Calculated properties

With HSE06, we obtain for the (100) surface of GaAs [P42/mnm] (17.3 Å film) a conduction band minimum below the vacuum level of 3.82 eV. In the lab, GaAs (F-43m) shows an electron affinity of 4 eV (single crystal, (100) face, photoemission yield spectroscopy). Calculations on a (112̄0)-oriented Ba₂Zn₂O₂SeTe surface [P3m1, #156] (10.5 Å film) with PBEsol yield a conduction band minimum below the vacuum level of 2.21 eV. With optB88-vdW, we obtain for a (101) film of CaCl2 (about 14 Å thick, with I for the outermost Cl) a conduction band minimum below the vacuum level of 2.74 eV. With PBEsol, we obtain for a (100)-oriented SrPSe₃ surface [P2₁/c, #14] (11.5 Å film) a conduction band minimum below the vacuum level of 3.34 eV. With HSE06, we obtain for the (010) surface of Cs2NH5 [Cm] (10.9 Å film) a conduction band minimum below the vacuum level of 0.61 eV. Calculations on a (010)-oriented Ag₂HgGeSSe₃ surface [Cm, #8] (4.1 Å film) with HISS yield a conduction band minimum below the vacuum level of 3.57 eV. With HSE06, we obtain for a (001)-oriented CdGa₂GeO₆ surface [C2/c, #15] (7.9 Å film) a conduction band minimum below the vacuum level of 4.99 eV. With r2SCAN+D3(BJ), we obtain for a two-dimensional structure of ZrS₃ [P2₁/m, #11] (2 layers) a conduction band minimum below the vacuum level of 4.79 eV. With MS-B86bl, we obtain for a (010)-oriented CsHgFCl₂ surface [P2₁/m, #11] (6.7 Å film) (remark: doubtful: the cells may differ in a second way, such as a distortion that only some of them made, so their differences needn't come from the stated change) a conduction band minimum below the vacuum level of 2.82 eV. Calculations on a (100)-oriented MgAg₂TiS₄ surface [I4̄, #82] (5.6 Å film) with HSE06 yield a conduction band minimum below the vacuum level of 3.63 eV. Calculations on a (100)-oriented RbZnInAs₂ surface [C2/m, #12] (6.7 Å film) with r2SCAN yield a conduction band minimum below the vacuum level of 3.01 eV. With PBEsol, we obtain for a (110)-oriented antifluorite Li₂S surface [Fm3̄m, #225] (4.0 Å film) a conduction band minimum below the vacuum level of 1.79 eV. Calculations on a slab model of the (100) surface of AgBS₂ (about 13 Å thick (on the ordered crystal's own axes)) with SCAN+rVV10 yield a conduction band minimum below the vacuum level of 4.27 eV. Calculations on a sheet of Sn2TeSe6 [C2/m] (2 layers) with rVV10 yield a conduction band minimum below the vacuum level of 5.44 eV. Calculations on a two-dimensional structure of CaSn₂S₅ [Pmmn, #59] (3 layers) with r2SCAN+D3(BJ) yield a conduction band minimum below the vacuum level of 4.94 eV. Calculations on a neutral zinc vacancy defect (Vac_Zn) in a sheet of ZnBr₂ (36-atom cell) with HISS yield a conduction band minimum below the vacuum level of 5.30 eV.